First-principles data

Formula & Symmetry & System & Method & Remark & Result \\
\hline
Sn$_{2}$Rh$_{2}$Sr & #139 & (101) facet, d$_{slab}$ = 4.1 Å & r2SCAN+SOC & doubtful & mean density of states in a window of roughly ±0.2 eV centred on E$_{F}$ 0.725 states/eV per atom \\
CuZrLa & #63 & - & DFT-r2SCAN & - & mean density of states in a window of roughly ±0.2 eV centred on E$_{F}$ 0.939 states/eV per atom \\
Zr$_{6}$N$_{2}$O & #58 & (001) facet, d$_{slab}$ = 9.7 Å & DFT (LDA) & - & mean density of states in a window of roughly ±0.2 eV centred on E$_{F}$ 0.728 states/eV per atom \\
AlCo$_{2}$YC & #63 & (100) facet, d$_{slab}$ = 7.6 Å & DFT-HSE06 & - & mean density of states in a window of roughly ±0.2 eV centred on E$_{F}$ 0.476 states/eV per atom \\
Mn$_{2}$CaSb$_{2}$ & #164 & (11-20) facet, d$_{slab}$ = 4.2 Å & DFT-PBEsol & not the ground state & mean density of states in a window of roughly ±0.2 eV centred on E$_{F}$ 0.770 states/eV per atom; degree of spin polarisation around E$_{F}$ -23.07 %; largest atomic spin magnetic moment 3.444 μ_B \\
BaScAu & P4/nmm & (100) surface, 12.0 Å film & DFT-PBEsol & - & mean density of states in a window of roughly ±0.2 eV centred on E$_{F}$ 1.511 states/eV per atom \\
HfCo6Zn5 & Cmmm & (010) surface, 6.1 Å film & BEEF-vdW & - & mean density of states in a window of roughly ±0.2 eV centred on E$_{F}$ 1.142 states/eV per atom; degree of spin polarisation around E$_{F}$ -61.47 %; largest atomic spin magnetic moment 0.775 μ_B \\
Pt$_{2}$VMoSe$_{8}$ & #3 & nanosheet, N = 2 layers & vdW-DF-cx & - & mean density of states in a window of roughly ±0.2 eV centred on E$_{F}$ 0.222 states/eV per atom; degree of spin polarisation around E$_{F}$ -9.72 %; largest atomic spin magnetic moment 0.475 μ_B \\
Sn$_{3}$CuBa & #107 & (100) facet, d$_{slab}$ = 7.3 Å & DFT-r2SCAN & doubtful & mean density of states in a window of roughly ±0.2 eV centred on E$_{F}$ 0.483 states/eV per atom \\
Y$_{3}$GeTe$_{2}$ & #71 & (100) facet, d$_{slab}$ = 4.2 Å & DFT (LDA) & - & mean density of states in a window of roughly ±0.2 eV centred on E$_{F}$ 0.638 states/eV per atom \\
SnAu$_{2}$Ba$_{2}$ & #71 & (010) facet, d$_{slab}$ = 12.8 Å & DFT-PBEsol & - & mean density of states in a window of roughly ±0.2 eV centred on E$_{F}$ 0.446 states/eV per atom \\
HfNi4P2 & P42/mnm & (001) surface, 5.3 Å film & DFT-r2SCAN & - & mean density of states in a window of roughly ±0.2 eV centred on E$_{F}$ 0.843 states/eV per atom \\
Zr2TiNi & P4mm & (110) surface, 4.4 Å film & AM05 & - & mean density of states in a window of roughly ±0.2 eV centred on E$_{F}$ 1.278 states/eV per atom \\
IrSc$_{6}$Sb$_{2}$ & #189 & (10-10) facet, d$_{slab}$ = 19.8 Å & DFT-PBEsol & - & mean density of states in a window of roughly ±0.2 eV centred on E$_{F}$ 1.189 states/eV per atom \\
Ga$_{2}$PtZr$_{2}$ & #127 & - & DFT (LDA) & - & mean density of states in a window of roughly ±0.2 eV centred on E$_{F}$ 0.386 states/eV per atom \\
MoW$_{2}$Nb & #216 & (110) facet, d$_{slab}$ = 4.5 Å & r2SCAN+SOC & doubtful & mean density of states in a window of roughly ±0.2 eV centred on E$_{F}$ 0.845 states/eV per atom \\